First-principles data

crystal, system, theory, E_sol(Ru_Fe) [eV], solution energy of Ru on the Fe site at saturation [eV], ΔV per Ru-for-Fe substitution [Å3]
alpha-iron disilicide, Ru in dilute solid solution, DFT (r2SCAN), -0.97, 0.73, 6.9